Simulation summary

With HSE06 on r²SCAN geometries, we obtain for an In atom (neighbours O at 2.06, 2.07, 2.28, 2.29 and 2.40 Å; nearest metal Ga at 3.21 Å; 1.85 Å from the defect) at an O vacancy (charge +2; the missing O was bonded to 1 In, 1 Ga and 1 Zn; nearest metals In at 1.9 Å, Zn at 2.0 Å, Ga at 2.5 Å, Ga at 3.1 Å and Ga at 3.3 Å) in melt-quenched amorphous InGaZnO4 (quench rate 270 K/ps) (remark: such values missed their lab check, which had only other elements; a learned potential made the glass) a quadrupole coupling C_Q of ¹¹⁵In of -341 MHz and a field-gradient asymmetry η of 0.52.
With detailed balance with unit sticking on rev-vdW-DF2, we obtain for the HF/TiSi2(021) adsorption system (C49 phase, Si outermost layer, axes ordered a < c < b) (remark: this method missed its lab check on binding energies) a log10 of the desorption rate constant in s⁻¹ (200 °C) of 11.7, a log10 of the desorption rate constant in s⁻¹ (300 °C) of 12.0 and a log10 of the desorption rate constant in s⁻¹ (400 °C) of 12.3.
With DFT (PBEsol), we obtain for a 4-atom Ru cluster on θ-TaN(0001) with a full layer of NH in the sites of the next N (lowest flat-lying form) (remark: a lower flat form between the capping groups may have been missed; an idealized termination) a shortest Ru-Ru distance within the cluster of 2.19 Å, a shortest distance to a surface H atom of 2.24 Å, a net Bader charge on the cluster of -0.07 e, a net Hirshfeld spin moment on the cluster of 0.1 μB and an adhesion energy against the free cluster frozen in this shape (positive if bound) of 0.76 eV.
Calculations on gaseous BBr2 (name: boron dibromide) with ωB97X-D3(BJ) yield a harmonic wavenumber (mode 1 of 3 in ascending order) of 175 cm-1, a harmonic wavenumber (mode 2 of 3 in ascending order) of 572 cm-1 and a harmonic wavenumber (mode 3 of 3 in ascending order) of 879 cm-1.
With DFT (PBEsol), we obtain for the band of the Si-H stretch of SiH bonded to three Si (2 modes per cell) at the reacting site after the step Cl* + H* → HCl(g) (at two bonded surface atoms (Si-Cl and Ge-H)) on H/Si(110) (H-capped everywhere but the reacting site) (1.3 nm² cell) (remark: not checked against measurements; the product may have lower forms; rough, from few k-points) an infrared intensity (per cell, summed over both in-plane directions) of 140 km/mol.
Calculations on the aqueous cleavage of the Hf-O bond of Hf(OH)3-OSi(OH)3 (a cluster model of a silicate of Hf) by HF (3 further explicit waters, etchant at 1 mol/L, an alternative to the lowest path found, a path on which the metal first binds the new group) with ωB97M-V/SMD//B3LYP-D4 (remark: this method missed its lab check; the metal has fewer neighbors than in many solids, so may react far more easily than its film; the metal may hold too few waters; ωB97M-V's barriers on metals are below measured ones; forms with a further bridge, which can be much lower, were left out) yield a Gibbs energy barrier at 25 °C (largest rise from the reactants or any minimum reached first) of 64.4 kJ/mol.
Calculations on the cyclo[C(CH2CH3)(O)CHCHCHCHCH] surface species on molybdenum (110) with r²SCAN+rVV10//rev-vdW-DF2 (remark: the same calculation in rev-vdW-DF2 missed its lab check) yield a formation energy (against CH4(g), H2O(g) and H2(g)) of 5.60 eV.
With r²SCAN on HSE06 geometries, we obtain for a missing Ga atom in hexagonal GaN (charge 0, spin 3/2, about C3v symmetry, nucleus: N with 4 Ga at 1.94 to 1.96 Å, 3.03 Å from the atom with the most spin, mean of 9 alike) a quadrupole coupling eQVzz/h of ¹⁴N of 0.10 MHz and a net spin on the atom (in its Voronoi cell) of 0.036 electrons.
Calculations on the removal of one surface atom as AlF3(g) on HF-covered AlN(10-10) (9.7 HF/nm², initially bare) (0.93 nm² cell) with rev-vdW-DF2//r²SCAN+rVV10 (remark: not checked against measurements; a rebuilt layer, which a real surface needn't reach; an upper bound) yield a removal energy (at the easiest site found, with any ligands taken from the surface) of 2.32 eV.
With HSE06 ΔSCF on r²SCAN+rVV10 geometries, we obtain for a C atom (bonded to H, 2 C and Zr; C-C 1.41 to 1.42 Å, C-Zr 2.56 Å; one of 4 alike) of gaseous methoxo(methyl)bis(methylcyclopentadienyl)zirconium (Zr(MeCp)2Me(OMe)) (isolated molecule) (remark: its lab check passed, but lacked some of these elements) a core-level C 1s binding energy (from the vacuum level, calibrated to one measured line) of 289.84 eV and a core-level C 1s binding-energy shift (relative to C bonded to 4 H in gaseous CH4) of -1.00 eV.
With RPBE on r²SCAN geometries, we obtain for Co migration by the vacancy mechanism in MoP (P-6m2) (on P's site, paired with a vacancy of P) a magnetic moment of Co (in the lowest state) of 1.05 μB.
Calculations on wurtzite-type AlN with indium substituted on 33.3% of the cation sites ((0001) film at -3% biaxial strain, one quasi-random Al32In16N48 cell) with DFT-LDA (remark: not checked against measurements) yield a longitudinal sound speed along c at open circuit of 8.88 km/s.
Calculations on the gas-phase ion-pair formation e⁻ + AsMe2(NCO) → AsMe2⁺ + NCO⁻ + e⁻ with r²SCAN-D4//ωB97X-D3(BJ) (remark: not checked against measurements) yield a thermochemical threshold energy at 0 K of 7.97 eV.
Calculations on the gas-phase reaction Fe(acnac)2 → Fe(acnac) + acnac (acnac: 4-methylamino-3-penten-2-onato) with ωB97M(2)//PBE0-D3(BJ) (remark: not checked against measurements; a ground state's spin is unsure) yield a bond dissociation enthalpy at 298 K of 453.1 kJ/mol.
With PBE0-D3(BJ), we obtain for gaseous [Zn(iPr)2]2 a dipole moment of 0.10 D, a HOMO energy of -6.26 eV, a computed HOMO-LUMO gap of 5.59 eV, a zero-point energy of 975.3 kJ/mol, a standard entropy at 298 K of 669 J/(mol K) and a harmonic wavenumber of the strongest infrared band of 3003 cm-1.
With ωB97M-V//r²SCAN+rVV10, we obtain for ClF3 adsorbed on amorphous Al2O3 (F: 7.2 nm⁻²) (coverage 0.90 per nm², intact) (remark: not checked against measurements; partly dissociated, with a bond stretched by over 18%; one small patch, and a learned potential made the glass; the surface is metastable, as it has a lower form; a bond of the surface opens) an adsorption energy (negative if bound) of -1.45 eV.
With optB88-vdW//rev-vdW-DF2, we obtain for C2* decomposition to 2 C* over CoSi2(111) with Si termination (remark: the same calculation in rev-vdW-DF2 missed its lab check; the saddle has no imaginary mode on a rigid slab; the barrier may be too low, as DFT didn't follow the whole path) an activation barrier from the adsorbed reactant of 2.24 eV.
With HSE06 on r²SCAN+rVV10 geometries, we obtain for wurtzite Al0.75Sc0.25N with B on 2.08% of the cation sites (stress-free, one quasi-random Al35Sc12BN48 cell, uniform polarization reversal through the layered hexagonal structure) (remark: not checked against measurements) a switching barrier of 118.2 meV per formula unit.
With RPBE//r²SCAN+rVV10, we obtain for the reaction C5H13O2Si* → C3H7* + C2H6O2Si* at a full inhibitor layer of trimethoxy(propyl)silane (bound by Si(nPr)(OMe)3 → SiC5H13O2* + CH3O*; 1.7 per nm²) on clean TiN(100) surface (1.78 nm² cell) (remark: r2SCAN+rVV10 missed its lab check on layers' densities and losses; an unconfirmed saddle; the saddle may be that of another motion) an activation barrier of 1.63 eV.
With PBE0-D3(BJ)//ωB97X-D3(BJ), we obtain for gaseous Ru(CO)(PH3)⁺ (doublet, cation of: carbonyl(phosphine)ruthenium) an electronic energy of the quartet relative to the doublet of 0.31 eV.
With r²SCAN-D4//PBE0-D3(BJ), we obtain for the gas-phase reaction Ti(OMe)4 + NH3 → Ti(NH2)(OMe)3 + MeOH (remark: not checked against measurements) a reaction enthalpy at 298 K of 70.5 kJ/mol.
Calculations on interstitial fluorine in amorphous indium gallium zinc oxide (In:Ga:Zn = 3:2:1) (mean over sites, Fermi level at the conduction band minimum, against ½F2) with HSE06 hybrid DFT (remark: a learned potential made the glass; not checked against measurements) yield a formation energy (charge -1) of -2.95 eV.
Calculations on the gas-phase protolysis Ru(EtCp)2 + HCOOH → Ru(EtCp)(HCOO) + EtCpH (EtCpH: 1-ethylcyclopentadiene) with transition-state theory with Eckart tunneling on ωB97M-V//ωB97X-D3(BJ) (remark: this method missed its lab check on rates) yield a log10 of the reaction probability per collision (100 °C, high-pressure limit) of -30.0, a log10 of the reaction probability per collision (200 °C, high-pressure limit) of -24.8, a log10 of the reaction probability per collision (300 °C, high-pressure limit) of -21.4 and a log10 of the reaction probability per collision (400 °C, high-pressure limit) of -18.9.
With r2SCAN meta-GGA, we obtain for an extra Cu atom in amorphous Ti37Al27C36 (relaxed from the largest voids, mean over sites) (remark: this method missed its lab check; a learned potential made the glass; other atoms move most in some hops; single hops understate the barrier to diffusion) a barrier of the easiest single hop of 1.00 eV and a solution energy at the easiest hop's saddle (against bulk Cu) of 0.88 eV.
Calculations on slip by 1/2[1-11] on the (110) plane in CoAl intermetallic (No. 221) (under 2% compressive biaxial strain in the plane) with PBEsol on r²SCAN geometries (remark: not checked against measurements) yield a unstable stacking fault energy (relaxed only along the normal) of 1423 mJ/m² and a fault energy after the whole slip (relaxed only along the normal) of 1291 mJ/m².
Calculations on fluorine incorporated in place of oxygen in an amorphous Ga-Zn-O network (Ga-to-Zn ratio of 2 to 1) (at an O site originally bonded to Ga at 1.84 Å, Ga at 1.86 Å, Ga at 1.89 Å) with DD-PBE0 (remark: a learned potential made the glass; not checked against measurements; one site in one model) yield a reaction energy of filling the O vacancy (negative if favourable) (from ½F2, charge 0 when empty and +1 when filled, Fermi level at the conduction band minimum) of -3.44 eV and a reaction energy of filling the O vacancy (negative if favourable) (from ½F2, charge +2 when empty and +1 when filled, Fermi level at the conduction band minimum) of -5.71 eV.
Calculations on the conversion of aqueous [Fe(C2H5NO2)(OH)(H2O)4]²⁺ to [Fe(C2H4NO2)(OH)(H2O)3]⁺ and H⁺ accompanied by loss of one H2O (ligand, in any protonation state: glycinate) with ωB97M-V/SMD//B3LYP-D4 with 12 explicit outer waters (remark: this method missed its lab check; the method's mean absolute error on like measurements is 1.6 log units) yield a pKa at 25 °C of 1.8 and a standard Gibbs energy of reaction at 25 °C of 10.0 kJ/mol.
With DD-r²SCAN, we obtain for Ru incorporated on the Zr sublattice in monoclinic ZrO2 (net spin 2 μB at charge 0 and 1 μB at charge -1) (remark: from an extrapolated curve; such barriers missed their lab check, and real ones can be far lower) a classical capture barrier from the configuration-coordinate curves (electron capture at charge 0) of 1.18 eV.
With DD-PBE0, we obtain for oxygen interstitial (O_i) in amorphous In-Ga oxide with In:Ga = 3:1 (mean over sites, Fermi level at the conduction band minimum, against ½O2) (remark: a learned potential made the glass; not checked against measurements, and a related check on crystals missed) a formation energy (charge 0) of 0.94 eV and a formation energy (charge -2) of -0.93 eV.
Calculations on the gas-phase reaction CH3CHCHCCH → CH3CCCCH + H2 with rev-vdW-DF2//PBE0-D3(BJ) (remark: not checked against measurements) yield a reaction enthalpy at 298 K of 147.1 kJ/mol.
With r²SCAN+rVV10, we obtain for the band of the symmetric Si-O stretch of O bonded to C and Si (mixed with the skeletal bend at Si bonded to C and three O; one mode per cell) at the reacting site after the step O-H* + Si(nPr)(OMe)3 → O-Si(nPr)(OMe)2* + MeOH on hydroxylated (101) face of α-cristobalite SiO2 with 4.9 OH nm⁻² present as single silanols (1.6 nm² cell) (remark: such values missed their lab check in r2SCAN+rVV10; the product may have lower forms) a harmonic wavenumber of 778 cm-1.
Calculations on an isolated pair of neutral Rb and Pb atoms (lowest electronic state found, relative to the separate atoms) with scalar-relativistic MP2 (remark: not checked against measurements) yield an interaction energy (0.45 Å apart) of 5022.0 eV, an interaction energy (0.5 Å apart) of 3582.3 eV, an interaction energy (0.6 Å apart) of 1960.6 eV, an interaction energy (0.7 Å apart) of 1157.8 eV, an interaction energy (0.8 Å apart) of 706.6 eV and an interaction energy (0.9 Å apart) of 439.0 eV.